Calculated properties

formula  symmetry  system  theory  result
K3GaS3  P21/c  -  DFT-r2SCAN  shear modulus 10 GPa; Young's modulus 27 GPa
BaNi₂P₂  I4/mmm  -  linear response in r2SCAN  electron-phonon coupling λ 0.65
GeBrF₃  Cmc2₁  (110)-oriented surface  r2SCAN+rVV10  surface energy 0.09 J/m²
Li₂ZnSiTe₄  I4̄  -  r2SCAN+rVV10  volume 28.8 Å³ per atom
ZnO2  Pa-3  -  DFT-r2SCAN  net magnetic moment 0.00 μB per atom
Cu2AlBSe4  I-4  temperature: 300  Boltzmann equation in the hybrid HSE06  mean lattice thermal conductivity at 300 K by the Boltzmann equation in HSE06 4.39 W/(m K); lattice thermal conductivity in its worst direction at 300 K by the Boltzmann equation in HSE06 4.20 W/(m K); ratio of the best direction's lattice thermal conductivity to the worst's at 300 K by the Boltzmann equation in HSE06 1.14; mean width of the phonons, as a share of their frequency, at 300 K by the Boltzmann equation in HSE06 2.20 %; share of the lattice thermal conductivity that is tunnelling between modes at 300 K by the Boltzmann equation in HSE06 3.00 %
Hg2SeS  P-4m2  -  G0W0 from r2SCAN  narrowing of the bands at the Fermi level by G0W0 from r2SCAN -14 %; occupied bandwidth by G0W0 from r2SCAN 7.78 eV; quasiparticle weight Z at the Fermi level by G0W0 from r2SCAN 0.678
Nb₆GeC₃  P2₁/m  -  DFT-r2SCAN  density 7.93 g/cm³; energy above competing phases 147 meV/atom; cohesive energy 7.03 eV/atom; states at Fermi level 0.42 per eV per atom
Ba3Sn2  P4/mbm  (301) surface  r2SCAN+rVV10  work function 2.71 eV
BiAs₃Te₆  R3m  -  HSE06+D3  net magnetic moment 0.00 μB per atom
CaSc₂O₄  Pnma  (001)-oriented surface  DFT-r2SCAN  surface energy 1.20 J/m²
Th₃In₂C  P4₁32  -  DFT-r2SCAN  shear modulus 27 GPa; Young's modulus 74 GPa